First-principles data

Task: estimate the DFT (PBE) result for the (111) face of Au3Cu intermetallic (Pm-3m) (9.2 Å film).
Answer: density of electronic states g(E) within roughly 0.2 eV on either side of the Fermi level 0.222 states/eV per atom

Task: estimate the DFT (PBE) result for the (001) face of Hf2TiC3 (hafnium titanium carbide) (Immm) (4.8 Å film).
Answer: density of electronic states g(E) within roughly 0.2 eV on either side of the Fermi level 0.448 states/eV per atom

Q: What does PBE+U give for the (100) face of rutile VO2 (6.9 Å film) (remark: doubtful)?
A: The density of electronic states g(E) within roughly 0.2 eV on either side of the Fermi level is 0.563 states/eV per atom.

Q: What does r²SCAN+rVV10 give for a slab cut parallel to the (10-10) plane of SnCu intermetallic (about 11 Å thick, with Bi for the outermost Sn) (remark: doubtful)?
A: The density of electronic states g(E) within roughly 0.2 eV on either side of the Fermi level is 0.401 states/eV per atom.

Q: What does DFT (PBEsol) give for the (11-20) face of HfMoN2 (hafnium molybdenum nitride) (P-6m2) (7.4 Å film)?
A: The density of electronic states g(E) within roughly 0.2 eV on either side of the Fermi level is 0.669 states/eV per atom.

Q: What does DFT (PBEsol) give for a slab cut parallel to the (0001) plane of Ru (about 9 Å thick)?
A: The density of electronic states g(E) within roughly 0.2 eV on either side of the Fermi level is 1.242 states/eV per atom.

Q: What does DFT (r2SCAN) give for a slab cut parallel to the (100) plane of TiHfGeSi3 (about 9 Å thick (on the ordered crystal's own axes))?
A: The density of electronic states g(E) within roughly 0.2 eV on either side of the Fermi level is 0.398 states/eV per atom.

Q: What does DFT (PBEsol) give for the (110) surface of NiCuAl2 (P4/mmm) (8.2 Å film)?
A: The density of electronic states g(E) within roughly 0.2 eV on either side of the Fermi level is 0.366 states/eV per atom.

Q: What does DFT-LDA give for the (100) surface of MnFeNi2 (I-4m2) (7.1 Å film)?
A: The density of electronic states g(E) within roughly 0.2 eV on either side of the Fermi level is 1.124 states/eV per atom, the DOS spin polarization near E_F is -48.44 % and the highest spin magnetic moment among all atomic sites is 3.929 Bohr magnetons.

Task: estimate the DFT (r2SCAN) result for the (100) face of WTiO4 (tungsten titanium oxide) (Imm2) (8.0 Å film).
Answer: density of electronic states g(E) within roughly 0.2 eV on either side of the Fermi level 0.183 states/eV per atom, DOS spin polarization near E_F 96.24 % and highest spin magnetic moment among all atomic sites 1.226 Bohr magnetons

Q: What does DFT-LDA give for a 2D slab of 1T-CoTe2 (1 layer)?
A: The density of electronic states g(E) within roughly 0.2 eV on either side of the Fermi level is 0.646 states/eV per atom.

Task: estimate the DFT (PBE) result for the (100) face of HfNb2C3 (hafnium niobium carbide) (C2/m) (14.4 Å film) (remark: doubtful).
Answer: density of electronic states g(E) within roughly 0.2 eV on either side of the Fermi level 0.333 states/eV per atom